DFT results

| Crystal | Space group | Case | Theory | Result |
|---|---|---|---|---|
| monoclinic ordered W0.75Mo0.25S1.5Se0.5 | Cm | - | PBE+D3(BJ) | average layer spacing d_avg 6.120 angstrom |
| hexagonal GeSb2Te4 | R-3m | sheet, 2 layers | r²SCAN | IP 4.6 eV |